Simulation summary

Compound & Space group & System & Functional & Optimized spacing between layers 1 and 2, counted from the top surface [Å] & Optimized spacing between layers 2 and 3, counted from the top surface [Å] & Optimized spacing between layers 3 and 4, counted from the top surface [Å] \\
\hline
Ir & Fm-3m & free-standing (100) nanofilm (thickness 2.31 nm), 12 monolayers & r2SCAN & 1.817 & 1.947 & 1.931 \\